First-principles data

r²SCAN+rVV10 run on Tl2SrCaCl6 (R3) finished: Ca–Cl nearest-neighbor distance = 2.70 angstrom, Sr–Cl nearest-neighbor distance = 2.84 angstrom, Tl–Cl nearest-neighbor distance = 3.17 angstrom